DFT results

According to r2SCAN meta-GGA, LaMg₁₁Zn [No. 12] has a formation energy of -0.09 eV/atom. At the r2SCAN meta-GGA level, Ba₃In₄ [No. 71] shows a formation energy of -0.58 eV/atom. At the r2SCAN meta-GGA level, Cu₃GaCr₈Se₁₆ [No. 160] shows a formation energy of -0.75 eV/atom. At the r²SCAN+rVV10 level, PtOF2 [Pca21] shows a formation energy of -1.12 eV/atom.